We ran HSE06 on stannite Ag2ZnSiSe4 ((001) plane strained biaxially by -0.5%) and found that its unit cell dimension a is 5.562 Å, its cell length c is 12.57 Å, its D_calc is 5.339 g/cm³, its average nearest-neighbour interatomic distance is 2.406 Å, its minimum first-shell coordination distance d_min of Ag is 2.654 Å and its distance from Ag to its farthest first-shell neighbor is 2.654 Å.